Computed values

[HSE06 on r2SCAN geometries] amorphous InGaZnO4 (cooled at 270 K/ps), In atom (bonded to 5 O; to 4 O without the defect; 2.63 Å from the defect) at interstitial H (charge -1; as a hydroxyl; nearest metals Zn at 2.2 Å, Zn at 2.3 Å, In at 2.5 Å, In at 2.6 Å and In at 2.7 Å) (remark: such values missed their lab check, which had only other elements; a learned potential made the glass; metals trap two of the electrons, and in HSE06 such forms are almost never as stable as charge +1; includes a lasting rearrangement of the glass): nuclear quadrupole interaction constant C_Q(¹¹⁵In) = 284 MHz